Computed values

The etch step (*O)3SiF + NH3(g) → (*O)2SiF(NH2) + *OH (NH3 breaking the Si-O back bond) on α-cristobalite SiO2(101) surface with 4.9 single silanols/nm² (1.63 nm² slab model) was studied in r²SCAN+rVV10, where its position of the slab's highest filled level prior to reaction, with the vacuum level set to zero equals -8.21 eV, its position of the slab's lowest empty level prior to reaction, with the vacuum level set to zero equals -1.53 eV and its shift in the cell's outward dipole moment in the adsorbed-product state, referenced to the surface before the step equals 0.41 e Å. Within r²SCAN+rVV10, the etch step (*Si)SiF3 + *Si-F → *Si-*Si + SiF4(g) (SiF4 leaving, with a neighbour's F; once the site has reacted with 2 F2) on Si(110) with a single fluorine atom chemisorbed on each first-layer silicon atom (1.25 nm² slab model) (remark: its k-points omit Γ, so the gap may be too wide; may include the relief of strain in an etched pit) is found to have a highest occupied orbital energy ε_HOMO of the slab relative to E_vac (post-step, any volatile product removed) of -6.98 eV and a lowest unoccupied eigenvalue of the reacted slab, referenced to the vacuum level, with no gas-phase products present of -5.09 eV.